Calculations on Pb3O4 in Pbam with r2SCAN yield a mean electron effective mass of 0.55 electron masses.
With HSE06, we obtain for K2Ga2As3 in P21/c, monoclinic ([100] axis strained by +2.25%, remaining dimensions unchanged) a mean electron effective mass of 0.18 electron masses.
Calculations on Cs3NaTe4 in Immm, orthorhombic with vdW-DF-cx (remark: doubtful: the gap is so narrow that the bands may be inverted) yield a mean electron effective mass of 0.28 electron masses.
Calculations on Pb4CdS2Te3 in Cm, monoclinic (under 2 GPa) with PBEsol (remark: doubtful: the gap is so narrow that the bands may be inverted) yield a mean electron effective mass of 0.19 electron masses.